Crystal, Functional, Remark, Result
single Hf atom on freestanding 1T-TiS2 monolayer with two S vacancies at nearest sites on opposite faces, rev-vdW-DF2 on r2SCAN+rVV10 geometries, the same calculation in r2SCAN+rVV10 missed its lab check; the empty opening is metastable, energy relative to the free atom (at the transition state for passing through) -5.75 eV; energy relative to an adatom on the pristine sheet (at the transition state for passing through) 0.91 eV
"one Sc atom on free-standing monolayer 1T-TiS2 with two S vacancies, one in each face and as close as they can be", RPBE on r2SCAN+rVV10 geometries, the same calculation in r2SCAN+rVV10 missed its lab check; the empty opening is metastable, energy relative to the free atom (at the transition state for passing through) -3.70 eV; energy relative to an adatom on the pristine sheet (at the transition state for passing through) 1.85 eV
single F atom on free-standing 1L h-BN with a one-ring hexavacancy, r2SCAN+rVV10, "not checked against measurements; roughly relaxed, and needn't be a minimum or a saddle", energy relative to the free atom (held at the neck of the widest channel) -1.29 eV
single Hf atom on unsupported 1H-phase WSe2 monolayer with one substitutional O at an upper-face Se site, RPBE on r2SCAN+rVV10 geometries, "the same calculation in r2SCAN+rVV10 missed its lab check; the top is a crossing of two electronic states; the highest hop lies on one face, not in the crossing", energy relative to the free atom (at the transition state for passing through) -0.75 eV; energy relative to an adatom on the pristine sheet (at the transition state for passing through) 0.23 eV
one O atom on free-standing graphene with a four-atom hole (one C and its three neighbours) whose 6 rim atoms each carry one H, r2SCAN+rVV10, "not checked against measurements; roughly relaxed, and needn't be a minimum or a saddle", energy relative to the free atom (held at the neck of the widest channel) -0.52 eV
one F atom on freestanding graphene with a 21.8° 5-7 tilt boundary, HSE06-D3(BJ) on r2SCAN+rVV10 geometries, "r2SCAN+rVV10 missed the one such barrier measured; bonds of the sheet break open; partly strain, at r2SCAN+rVV10's lattice constant", energy relative to the free atom (at the transition state for passing through) 3.39 eV; energy relative to ½ F2 (at the transition state for passing through) 4.14 eV; energy relative to an adatom on the pristine sheet (at the transition state for passing through) 4.63 eV
one V atom on free-standing monolayer 1T-HfSe2 with one Se vacancy in the upper face, rev-vdW-DF2 on r2SCAN+rVV10 geometries, the same calculation in r2SCAN+rVV10 missed its lab check; may not be converged, energy relative to the free atom (at the transition state for passing through) -2.07 eV; energy relative to an adatom on the pristine sheet (at the transition state for passing through) 1.52 eV
"one B atom on free-standing monolayer 1H-WSe2 with two Se vacancies, one in each face and as close as they can be", RPBE-D3(0) on r2SCAN+rVV10 geometries, "r2SCAN+rVV10 missed the one such barrier measured; bonds of the sheet break open; partly strain, at r2SCAN+rVV10's lattice constant", energy relative to the free atom (at the transition state for passing through) -4.80 eV; energy relative to an adatom on the pristine sheet (at the transition state for passing through) -2.71 eV